Simulation summary

Compound, Space group, Theory, Result
HgRb2Se2, Pbam, r2SCAN+rVV10, net spin moment 0.00 μB per atom
Ta2MgS4, Imm2, G₀W₀@r2SCAN, minimum direct G0W0 band gap (r2SCAN starting point) 0.96 eV; offset of the smallest direct gap above the band gap in G0W0 starting from r2SCAN 0.36 eV